Q: What does ωB97X-D3(BJ) give for gaseous LaCp2(SH) (name: bis(cyclopentadienyl)(sulfanyl)lanthanum)?
A: The Hirshfeld charge on the La atom is 0.66 e, the least positive Hirshfeld charge on one cyclopentadienyl ligand is -0.17 e, the most positive Hirshfeld charge on one cyclopentadienyl ligand is -0.15 e and the Hirshfeld charge on the sulfanyl ligand is -0.34 e.

Q: What does ωB97X-D3(BJ) give for gaseous LaCp2Br (name: bromobis(cyclopentadienyl)lanthanum)?
A: The Hirshfeld charge on the La atom is 0.67 e, the Hirshfeld charge on each cyclopentadienyl ligand is -0.15 e and the Hirshfeld charge on the Br atom is -0.37 e.